With r2SCAN+rVV10, we obtain for KSrAs (P4/nmm, No. 129) a magnetic moment per atom of 0.00 Bohr magnetons per atom.
With DFT-r2SCAN, we obtain for Sc2CuAl3 (P63/mmc, No. 194) a magnetic moment per atom of 0.06 Bohr magnetons per atom.
With DFT-r2SCAN, we obtain for CsAl(SO4)2 (P-3, No. 147) a magnetic moment per atom of 0.00 Bohr magnetons per atom.
With DFT-PBE, we obtain for CrTaO4 (Cmmm) a magnetic moment per atom of 0.00 Bohr magnetons per atom.
Calculations on LaFeNi4 (P6222) with DFT-r2SCAN yield a magnetic moment per atom of 0.70 Bohr magnetons per atom.
With r2SCAN+U, we obtain for K2Cr5O10 (C2/m, No. 12) a magnetic moment per atom of 0.71 Bohr magnetons per atom.
Calculations on Rb2Cd5In3O10 (Pm) with DFT-r2SCAN yield a magnetic moment per atom of 0.00 Bohr magnetons per atom.
With DFT-PBE, we obtain for Ba2DyBiO6 (Fm-3m, No. 225) (remark: 4f moments left out) a magnetic moment per atom of 0.00 Bohr magnetons per atom.
Calculations on Mg2V3O6 (C2/m, No. 12) with r2SCAN+rVV10 yield a magnetic moment per atom of 0.00 Bohr magnetons per atom.
Calculations on Sr2GdPd4As4 (Pmmm, No. 47) with DFT-r2SCAN yield a magnetic moment per atom of 0.65 Bohr magnetons per atom.
With r2SCAN+rVV10, we obtain for CsCu3Se3 (Pm-3n, No. 223) a magnetic moment per atom of 0.00 Bohr magnetons per atom.
Calculations on CaWO4 (I41/a) with DFT-PBE yield a magnetic moment per atom of 0.00 Bohr magnetons per atom.